First-principles data

At the r²SCAN+D4 level, Mg6ZnAl [P3m1] shows a density of states within about 0.4 eV of the Fermi energy of 0.364 states/eV per atom.

At the r2SCAN level, a neutral Ti vacancy (site 3 of 5) in trigonal Ti$_5$WC$_4$Si$_2$ [P3m1] (48-atom simulation cell) shows a density of states within about 0.4 eV of the Fermi energy of 0.278 states/eV per atom.